{"formula": "tetragonal TaPd2Pt", "sg": "P4/mmm", "xc": "LDA", "density of electronic states g(E) within roughly 0.2 eV on either side of the Fermi level [states/eV per atom]": 1.412, "average Fermi velocity [10⁵ m/s]": 2.324, "G_H [GPa]": 81.60, "aggregate Young's modulus Y (VRH) [GPa]": 223.2, "elastic stiffness constant C11 [GPa]": 384.0, "elastic stiffness constant C12 [GPa]": 247.6}
{"formula": "MgYIr2Ga2", "sg": "P-3m1", "case": "-1% biaxial strain in the (0001) plane", "xc": "LDA+SOC", "density of electronic states g(E) within roughly 0.2 eV on either side of the Fermi level [states/eV per atom]": 0.325}
{"formula": "trigonal Sn2Pb5Si", "sg": "P3m1", "xc": "HSE06", "density of electronic states g(E) within roughly 0.2 eV on either side of the Fermi level [states/eV per atom]": 0.187, "G_H [GPa]": 15.06, "aggregate Young's modulus Y (VRH) [GPa]": 39.61, "elastic stiffness constant C11 [GPa]": 54.90, "elastic stiffness constant C12 [GPa]": 27.69, "elastic stiffness constant C13 [GPa]": 23.11}
{"formula": "Ga2AlAs2Sb5", "sg": "R3m", "xc": "r²SCAN", "density of electronic states g(E) within roughly 0.2 eV on either side of the Fermi level [states/eV per atom]": 0.125}
{"formula": "Sc2TeS", "sg": "R-3m", "xc": "HSE06", "density of electronic states g(E) within roughly 0.2 eV on either side of the Fermi level [states/eV per atom]": 0.301, "average Fermi velocity [10⁵ m/s]": 3.375}
{"formula": "tetragonal NiAu3", "sg": "P4/mmm", "xc": "r²SCAN", "density of electronic states g(E) within roughly 0.2 eV on either side of the Fermi level [states/eV per atom]": 0.516, "average Fermi velocity [10⁵ m/s]": 5.664}
{"formula": "tetragonal InHf4N4", "sg": "I4/m", "xc": "HSE06", "density of electronic states g(E) within roughly 0.2 eV on either side of the Fermi level [states/eV per atom]": 0.303}
{"formula": "tetragonal NiAuSn", "sg": "I4/mmm", "case": "uniaxial strain ∥ [100]: -0.75%", "xc": "r²SCAN", "density of electronic states g(E) within roughly 0.2 eV on either side of the Fermi level [states/eV per atom]": 0.637, "strain energy E_s [meV atom⁻¹]": 0.311, "uniaxial normal stress (compression negative) [GPa]": -0.755}
{"formula": "L12 MnPt3", "sg": "Pm-3m", "case": "+2% (111) biaxial strain, out-of-plane dimension fixed", "xc": "HSE06", "density of electronic states g(E) within roughly 0.2 eV on either side of the Fermi level [states/eV per atom]": 0.472, "near-E_F spin polarization [%]": 14.61, "highest spin magnetic moment among all atomic sites [μB]": 4.298, "expt.": "unstrained MnPt3 (Cu3Au type, Pm-3m): ordered moment 3.64 μB (for Mn, ordered state)"}
{"formula": "NbMoSi2C4", "sg": "P3m1", "case": "at 4 GPa", "xc": "TASK", "density of electronic states g(E) within roughly 0.2 eV on either side of the Fermi level [states/eV per atom]": 0.405}
{"formula": "trigonal TiV2S4Se2", "sg": "P-3m1", "xc": "LDA (VWN)", "density of electronic states g(E) within roughly 0.2 eV on either side of the Fermi level [states/eV per atom]": 0.527, "near-E_F spin polarization [%]": 6.88, "highest spin magnetic moment among all atomic sites [μB]": 0.626}
{"formula": "rhombohedral Cr3Co4Zn", "sg": "R-3m", "xc": "PBEsol", "density of electronic states g(E) within roughly 0.2 eV on either side of the Fermi level [states/eV per atom]": 0.911, "near-E_F spin polarization [%]": 91.61, "highest spin magnetic moment among all atomic sites [μB]": 1.349}
{"formula": "cubic palladium monogermanide (PdGe)", "sg": "P2_13", "case": "pressurized to 5 GPa", "xc": "HSE06", "density of electronic states g(E) within roughly 0.2 eV on either side of the Fermi level [states/eV per atom]": 0.243}
{"formula": "rhombohedral Mg3Zr2", "sg": "R-3m", "case": "(0001) biaxial strain, ε = +2%", "xc": "rVV10", "density of electronic states g(E) within roughly 0.2 eV on either side of the Fermi level [states/eV per atom]": 0.710, "strain energy E_s [meV atom⁻¹]": 6.611, "direction-averaged in-plane stress σ_ip (positive for tension) [GPa]": 2.284}
{"formula": "HfRuRhGa", "sg": "F-43m", "case": "+1.5% biaxial strain in the (001) plane", "xc": "HSE06", "density of electronic states g(E) within roughly 0.2 eV on either side of the Fermi level [states/eV per atom]": 0.053, "strain energy E_s [meV atom⁻¹]": 8.426, "direction-averaged in-plane stress σ_ip (positive for tension) [GPa]": 5.858}
{"formula": "rhombohedral Ga5PN3Sb", "sg": "R3m", "xc": "HSE06", "density of electronic states g(E) within roughly 0.2 eV on either side of the Fermi level [states/eV per atom]": 0.119}
{"formula": "NbNi2", "sg": "Immm", "case": "+2.4% biaxial strain in the (001) plane", "xc": "MS1", "density of electronic states g(E) within roughly 0.2 eV on either side of the Fermi level [states/eV per atom]": 0.694, "average Fermi velocity [10⁵ m/s]": 3.644, "strain energy E_s [meV atom⁻¹]": 15.54, "direction-averaged in-plane stress σ_ip (positive for tension) [GPa]": 8.143}
{"formula": "tetragonal LaRhP", "sg": "I4_1md", "case": "-2.4% [110] uniaxial strain, lateral dimensions fixed", "xc": "PBEsol", "density of electronic states g(E) within roughly 0.2 eV on either side of the Fermi level [states/eV per atom]": 0.534, "strain energy E_s [meV atom⁻¹]": 6.746, "uniaxial normal stress (compression negative) [GPa]": -4.711}
{"formula": "orthorhombic Mo4Al3Pt", "sg": "Fmm2", "xc": "rev-vdW-DF2", "density of electronic states g(E) within roughly 0.2 eV on either side of the Fermi level [states/eV per atom]": 0.560}
{"formula": "tetragonal Ta2NbC2Si", "sg": "I4mm", "case": "in the Ta2VC2Si lattice", "xc": "rev-vdW-DF2", "density of electronic states g(E) within roughly 0.2 eV on either side of the Fermi level [states/eV per atom]": 0.239}
{"formula": "Ta2Ti2Ru", "sg": "I4/mmm", "xc": "PBEsol", "density of electronic states g(E) within roughly 0.2 eV on either side of the Fermi level [states/eV per atom]": 1.275, "G_H [GPa]": 73.80, "aggregate Young's modulus Y (VRH) [GPa]": 195.2, "elastic stiffness constant C11 [GPa]": 273.1, "elastic stiffness constant C12 [GPa]": 163.8, "elastic stiffness constant C13 [GPa]": 142.2}
{"formula": "cubic TiHfZn4", "sg": "F-43m", "xc": "r²SCAN", "density of electronic states g(E) within roughly 0.2 eV on either side of the Fermi level [states/eV per atom]": 0.385, "near-E_F spin polarization [%]": 8.79}
{"formula": "LiNi7", "sg": "Fm-3m", "xc": "HSE06", "density of electronic states g(E) within roughly 0.2 eV on either side of the Fermi level [states/eV per atom]": 0.185, "near-E_F spin polarization [%]": 10.59, "highest spin magnetic moment among all atomic sites [μB]": 1.124}
{"formula": "BaAgSi6", "sg": "P4/mmm", "xc": "PBEsol", "remark": "doubtful", "density of electronic states g(E) within roughly 0.2 eV on either side of the Fermi level [states/eV per atom]": 0.359}
{"formula": "cubic Nb3W5", "sg": "Im-3m", "xc": "r²SCAN", "density of electronic states g(E) within roughly 0.2 eV on either side of the Fermi level [states/eV per atom]": 0.454}
{"formula": "monoclinic V2NbC2", "sg": "C2/c", "xc": "r2SCAN+SOC", "density of electronic states g(E) within roughly 0.2 eV on either side of the Fermi level [states/eV per atom]": 0.517}
{"formula": "tetragonal Hf3ZrCN3", "sg": "P4/mmm", "xc": "HSE06", "density of electronic states g(E) within roughly 0.2 eV on either side of the Fermi level [states/eV per atom]": 0.238}
{"formula": "Mg2Ni3Si", "sg": "R-3m", "xc": "revTPSS", "density of electronic states g(E) within roughly 0.2 eV on either side of the Fermi level [states/eV per atom]": 0.381}
{"formula": "monoclinic BaZnCd", "sg": "C2/m", "case": "in the BaZnIn lattice", "xc": "HISS", "density of electronic states g(E) within roughly 0.2 eV on either side of the Fermi level [states/eV per atom]": 0.562}
{"formula": "trigonal HfTi2S4Se2", "sg": "P-3m1", "xc": "rVV10", "density of electronic states g(E) within roughly 0.2 eV on either side of the Fermi level [states/eV per atom]": 0.199, "G_H [GPa]": 24.43, "aggregate Young's modulus Y (VRH) [GPa]": 60.75, "elastic stiffness constant C11 [GPa]": 124.8, "elastic stiffness constant C12 [GPa]": 28.04, "elastic stiffness constant C13 [GPa]": 13.66}
{"formula": "trigonal BaPdBiO6", "sg": "P312", "case": "in the BaPdSbO6 lattice", "xc": "r²SCAN", "density of electronic states g(E) within roughly 0.2 eV on either side of the Fermi level [states/eV per atom]": 0.953}
{"formula": "Ti3Ni2Ga", "sg": "P4/mmm", "xc": "PBEsol", "density of electronic states g(E) within roughly 0.2 eV on either side of the Fermi level [states/eV per atom]": 1.083, "G_H [GPa]": 47.00, "aggregate Young's modulus Y (VRH) [GPa]": 127.6, "elastic stiffness constant C11 [GPa]": 187.0, "elastic stiffness constant C12 [GPa]": 123.2, "elastic stiffness constant C13 [GPa]": 130.5}